SrO2 (space group P-6m2), wavelength: 589
functional: HSE06 with independent particles, at long wavelengths
static refractive index (HSE06, independent-particle approximation): 1.66
static birefringence Δn (HSE06, IPA): 0.168